InAgIrLa2 (P2_1/m) / DFT-r2SCAN / Im ε_inter at ħω = 3 eV 13 / Im ε_inter at ħω = 5 eV 7.6
ZnAu2Hf (P6_3/mmc) / DFT-r2SCAN / Im ε_inter at ħω = 0.5 eV 15 / Im ε_inter at ħω = 0.75 eV 36 / Im ε_inter at ħω = 1 eV 31 / Im ε_inter at ħω = 1.25 eV 23 / Im ε_inter at ħω = 1.5 eV 15 / Im ε_inter at ħω = 2 eV 14